Calculated properties

## reduced-density amorphous InGaZnO4 (ρ = 4.75 g cm⁻³), O atom (neighbours Zn at 1.83 Å (which has 3 O), In at 2.15 Å (6 O), In at 2.20 Å (6 O)), quenched structure 8, no defects, broadening of 1 eV, energy axis shifted so the ZnO peak matches experiment
r2SCAN with half a core hole results
remark: such values missed their lab check; a learned potential made the glass
O K-edge onset energy (σ = 0.25 Mb): 530.54 eV
center of gravity of the O K-edge absorption from 528 to 548 eV: 538.32 eV
O K-edge XAS peak position (1st of 4 peaks): 533.1 eV
O K-edge XAS peak position (peak 2 of 4): 537.5 eV
position of the 3rd of 4 oxygen K-edge X-ray absorption peaks: 540.7 eV
O K-edge XANES peak energy (peak 4 of 4): 546.5 eV

## amorphous indium gallium zinc oxide with an atomic ratio of In:Ga:Zn = 1:1:2, O atom (neighbours In at 2.09 Å (which has 5 O), In at 2.11 Å (6 O), In at 2.18 Å (5 O)), quenched structure 7 without defects, reorganized into a lower-energy form, spectrum broadened by 1 eV, energy scale aligned using the measured ZnO peak
r2SCAN with a full core hole results
remark: such values missed their lab check; a learned potential made the glass
O K-edge onset energy (σ = 0.25 Mb): 531.00 eV
center of gravity of the O K-edge absorption from 528 to 548 eV: 538.26 eV
O K-edge XAS peak position (1st of 4 peaks): 532.5 eV
O K-edge XAS peak position (peak 2 of 4): 536.4 eV
position of the 3rd of 4 oxygen K-edge X-ray absorption peaks: 539.7 eV
O K-edge XANES peak energy (peak 4 of 4): 541.4 eV

## amorphous indium gallium zinc oxide with an atomic ratio of In:Ga:Zn = 2:1:3, O atom (neighbours Ga at 1.86 Å (which has 4 O), Zn at 2.10 Å (4 O), Zn at 2.19 Å (4 O), In at 2.19 Å (5 O); 2.37 Å from the defect) at an O vacancy (charge 0; the missing O was bonded to 2 In, 1 Ga and 1 Zn; nearest metals In at 1.9 Å, In at 2.2 Å, Ga at 2.4 Å, Zn at 3.0 Å and Zn at 3.4 Å), broadened by 1 eV, energy scale aligned to the experimental peak of ZnO
LAK with a full core hole on r2SCAN geometries results
remark: such values missed their lab check; a learned potential made the glass; includes a lasting rearrangement of the glass
O K-edge onset energy (σ = 0.25 Mb): 531.55 eV
center of gravity of the O K-edge absorption from 528 to 548 eV: 538.42 eV
O K-edge XAS peak position (1st of 3 peaks): 534.6 eV
O K-edge XAS peak position (peak 2 of 3): 539.7 eV
position of the 3rd of 3 oxygen K-edge X-ray absorption peaks: 545.9 eV

## amorphous indium gallium zinc oxide with an atomic ratio of In:Ga:Zn = 1:3:2, O atom (neighbours Ga at 1.86 Å (which has 5 O), Ga at 1.86 Å (5 O), Ga at 2.05 Å (6 O)), quenched structure 5, no defects, broadening of 1 eV, energy axis shifted so the ZnO peak matches experiment
r2SCAN with a full core hole results
remark: such values missed their lab check; a learned potential made the glass
O K-edge onset energy (σ = 0.25 Mb): 531.98 eV
center of gravity of the O K-edge absorption from 528 to 548 eV: 539.02 eV
O K-edge XAS peak position (1st of 3 peaks): 533.9 eV
O K-edge XAS peak position (peak 2 of 3): 535.8 eV
position of the 3rd of 3 oxygen K-edge X-ray absorption peaks: 540.1 eV

## amorphous In-Ga mixed oxide with a molar In-to-Ga ratio of 1:5, O atom (neighbours Ga at 1.87 Å (which has 4 O), Ga at 1.94 Å (5 O), Ga at 1.96 Å (5 O)), quenched structure 7, no defects, broadening of 1 eV, energy axis shifted so the ZnO peak matches experiment
r2SCAN with half a core hole results
remark: such values missed their lab check; a learned potential made the glass
O K-edge onset energy (σ = 0.25 Mb): 532.55 eV
center of gravity of the O K-edge absorption from 528 to 548 eV: 539.20 eV
O K-edge XAS peak position (1st of 3 peaks): 535.3 eV
O K-edge XAS peak position (peak 2 of 3): 537.9 eV
position of the 3rd of 3 oxygen K-edge X-ray absorption peaks: 540.5 eV

## amorphous Ga2O3, mean spectrum of 8 random O atoms, defect-free, quenched sample 5, 1 eV broadening, energy scale calibrated to ZnO's measured peak
LAK with a full core hole on r2SCAN geometries results
remark: such values missed their lab check; a learned potential made the glass
O K-edge onset energy (σ = 0.25 Mb): 532.47 eV
center of gravity of the O K-edge absorption from 528 to 548 eV: 538.95 eV
photon energy hν of the single maximum in the O K-edge photoabsorption cross-section: 534.6 eV

## amorphous In-Zn mixed oxide with a molar In-to-Zn ratio of 1:1, mean spectrum of 8 random O atoms, quenched structure 5, no defects, broadening of 1 eV, energy axis shifted so the ZnO peak matches experiment
LAK with a full core hole on r2SCAN geometries results
remark: such values missed their lab check; a learned potential made the glass
O K-edge onset energy (σ = 0.25 Mb): 531.59 eV
center of gravity of the O K-edge absorption from 528 to 548 eV: 538.18 eV
O K-edge XAS peak position (1st of 2 peaks): 533.6 eV
O K-edge XAS peak position (peak 2 of 2): 537.7 eV

## amorphous Ga-Zn oxide (Ga:Zn = 1:2), O atom (neighbours Ga at 1.85 Å (which has 4 O), Zn at 2.07 Å (5 O), Zn at 2.09 Å (4 O), Zn at 2.31 Å (5 O)), defect-free, quenched sample 3, 1 eV broadening, energy scale calibrated to ZnO's measured peak
r2SCAN with half a core hole results
remark: such values missed their lab check; a learned potential made the glass
O K-edge onset energy (σ = 0.25 Mb): 531.89 eV
center of gravity of the O K-edge absorption from 528 to 548 eV: 538.53 eV
O K-edge XAS peak position (1st of 3 peaks): 533.9 eV
O K-edge XAS peak position (peak 2 of 3): 535.8 eV
position of the 3rd of 3 oxygen K-edge X-ray absorption peaks: 541.6 eV

## amorphous Ga-Zn mixed oxide with a molar Ga-to-Zn ratio of 2:1, O atom (neighbours Ga at 1.87 Å (which has 4 O), Ga at 1.87 Å (4 O), Zn at 1.92 Å (4 O); 3.9 Å from the defect) at an O vacancy (charge 0; the missing O was bonded to 3 Ga; nearest metals Ga at 1.4 Å, Ga at 2.2 Å, Ga at 2.8 Å, Zn at 3.3 Å and Ga at 3.3 Å), broadened by 1 eV, energy scale aligned to the experimental peak of ZnO
r2SCAN with half a core hole results
remark: such values missed their lab check; a learned potential made the glass
O K-edge onset energy (σ = 0.25 Mb): 532.62 eV
center of gravity of the O K-edge absorption from 528 to 548 eV: 539.28 eV
O K-edge XAS peak position (1st of 5 peaks): 535.3 eV
O K-edge XAS peak position (peak 2 of 5): 537.4 eV
position of the 3rd of 5 oxygen K-edge X-ray absorption peaks: 540.4 eV
O K-edge XANES peak energy (peak 4 of 5): 542.0 eV

## amorphous In-Ga oxide (In:Ga = 2:1), O atom (neighbours Ga at 1.91 Å (which has 6 O), Ga at 1.93 Å (5 O), In at 2.16 Å (5 O)), defect-free, quenched sample 2, 1 eV broadening, energy scale calibrated to ZnO's measured peak
LAK with a full core hole on r2SCAN geometries results
remark: such values missed their lab check; a learned potential made the glass
O K-edge onset energy (σ = 0.25 Mb): 531.96 eV
center of gravity of the O K-edge absorption from 528 to 548 eV: 538.99 eV
O K-edge XAS peak position (1st of 2 peaks): 534.0 eV
O K-edge XAS peak position (peak 2 of 2): 539.5 eV

## amorphous indium gallium zinc oxide with an atomic ratio of In:Ga:Zn = 4:2:3, O atom (neighbours Zn at 1.95 Å (which has 4 O), Ga at 1.97 Å (5 O), In at 2.07 Å (5 O)), quenched structure 6, no defects, broadening of 1 eV, energy axis shifted so the ZnO peak matches experiment
LAK with a full core hole on r2SCAN geometries results
remark: such values missed their lab check; a learned potential made the glass
O K-edge onset energy (σ = 0.25 Mb): 531.49 eV
center of gravity of the O K-edge absorption from 528 to 548 eV: 538.49 eV
O K-edge XAS peak position (1st of 5 peaks): 533.8 eV
O K-edge XAS peak position (peak 2 of 5): 535.4 eV
position of the 3rd of 5 oxygen K-edge X-ray absorption peaks: 537.9 eV
O K-edge XANES peak energy (peak 4 of 5): 540.4 eV

## amorphous Ga-Zn oxide (Ga:Zn = 5:1), O atom (neighbours Ga at 1.86 Å (which has 5 O), Zn at 1.96 Å (5 O), Zn at 1.97 Å (4 O), Ga at 2.14 Å (5 O)), defect-free, quenched sample 1, 1 eV broadening, energy scale calibrated to ZnO's measured peak
r2SCAN with a full core hole results
remark: such values missed their lab check; a learned potential made the glass
O K-edge onset energy (σ = 0.25 Mb): 532.68 eV
center of gravity of the O K-edge absorption from 528 to 548 eV: 539.40 eV
O K-edge XAS peak position (1st of 3 peaks): 534.7 eV
O K-edge XAS peak position (peak 2 of 3): 539.4 eV
position of the 3rd of 3 oxygen K-edge X-ray absorption peaks: 541.6 eV

## amorphous indium gallium zinc oxide with an atomic ratio of In:Ga:Zn = 3:1:2, O atom (neighbours Zn at 2.01 Å (which has 4 O), In at 2.09 Å (5 O), In at 2.14 Å (6 O)), quenched structure 7, no defects, broadening of 1 eV, energy axis shifted so the ZnO peak matches experiment
r2SCAN with a full core hole results
remark: such values missed their lab check; a learned potential made the glass
O K-edge onset energy (σ = 0.25 Mb): 530.94 eV
center of gravity of the O K-edge absorption from 528 to 548 eV: 538.20 eV
O K-edge XAS peak position (1st of 3 peaks): 533.7 eV
O K-edge XAS peak position (peak 2 of 3): 537.6 eV
position of the 3rd of 3 oxygen K-edge X-ray absorption peaks: 542.4 eV

## amorphous Ga-Zn mixed oxide with a molar Ga-to-Zn ratio of 1:5, O atom (of a hydroxyl; neighbours Zn at 1.99 Å (which has 4 O), Zn at 2.00 Å (5 O), Zn at 2.07 Å (5 O); H at 1.008 Å; 1.01 Å from the defect) at interstitial H (charge +1; as a hydroxyl; nearest metals Zn at 2.4 Å, Zn at 2.5 Å, Zn at 2.5 Å, Zn at 2.6 Å and Zn at 2.8 Å), broadened by 1 eV, energy scale aligned to the experimental peak of ZnO
LAK with a full core hole on r2SCAN geometries results
remark: such values missed their lab check; a learned potential made the glass; includes a lasting rearrangement of the glass
O K-edge onset energy (σ = 0.25 Mb): 533.82 eV
center of gravity of the O K-edge absorption from 528 to 548 eV: 540.04 eV
O K-edge XAS peak position (1st of 2 peaks): 535.7 eV
O K-edge XAS peak position (peak 2 of 2): 539.1 eV

## amorphous Ga-Zn mixed oxide with a molar Ga-to-Zn ratio of 1:1, O atom (of a hydroxyl; neighbours Ga at 1.88 Å (which has 5 O), Zn at 2.02 Å (4 O); H at 0.994 Å; 0.99 Å from the defect) at interstitial H (charge +1; as a hydroxyl; nearest metals Zn at 2.2 Å, Ga at 2.3 Å, Zn at 2.4 Å, Zn at 2.6 Å and Ga at 2.6 Å), broadened by 1 eV, energy scale aligned to the experimental peak of ZnO
r2SCAN with half a core hole results
remark: such values missed their lab check; a learned potential made the glass
O K-edge onset energy (σ = 0.25 Mb): 534.12 eV
center of gravity of the O K-edge absorption from 528 to 548 eV: 540.27 eV
photon energy hν of the single maximum in the O K-edge photoabsorption cross-section: 539.4 eV

## amorphous indium gallium zinc oxide with an atomic ratio of In:Ga:Zn = 3:1:1, O atom (neighbours Ga at 1.89 Å (which has 5 O), Zn at 2.00 Å (4 O), In at 2.09 Å (6 O)), quenched structure 6, no defects, broadening of 1 eV, energy axis shifted so the ZnO peak matches experiment
r2SCAN with a full core hole results
remark: such values missed their lab check; a learned potential made the glass
O K-edge onset energy (σ = 0.25 Mb): 531.69 eV
center of gravity of the O K-edge absorption from 528 to 548 eV: 538.35 eV
O K-edge XAS peak position (1st of 3 peaks): 533.8 eV
O K-edge XAS peak position (peak 2 of 3): 536.9 eV
position of the 3rd of 3 oxygen K-edge X-ray absorption peaks: 543.7 eV